We ran r2SCAN, averaged at 300 K on YCuS2 [P212121] and found that its mean hole mass is 1.43 mₑ. We ran r²SCAN on TlTaB2O6 [Pmn21] and found that its net moment is 0.00 μB per atom. We ran r2SCAN+rVV10 on Na2MgF4 [Pbam] and found that its static permittivity is 5.4. When Cs3Be2I7 [P63] is calculated with r2SCAN+rVV10, the density is 3.94 g/cm³, the energy above competing phases is 49 meV/atom and the cohesive energy is 2.91 eV/atom. We ran r²SCAN on Li2LaSiN3 [C2/m] and found that its density is 4.10 g/cm³, its energy above competing phases is 128 meV/atom and its cohesive energy is 4.87 eV/atom. When MgIr4Al3 [P4/mmm] is calculated with PBEsol, the density is 13.37 g/cm³ and the states at Fermi level is 0.14 per eV per atom. When ThBiPo [P4/nmm] is calculated with r2SCAN+rVV10, the energy above competing phases is -18 meV/atom. When Pt3CdGa2 [P6/mmm] is calculated with r²SCAN, the net moment is 0.00 μB per atom. When HfRe2N [I4/mmm] is calculated with r²SCAN, the energy of formation is -0.75 eV per atom. We ran r²SCAN on HfS2 [I4/m] and found that its volume is 26.3 Å³ per atom. We ran r2SCAN+rVV10 on Hg2SnF3 [R-3m] and found that its volume is 17.5 Å³ per atom. We ran r²SCAN on CrNb4Te4 [I4/m] and found that its net moment is 0.00 μB per atom.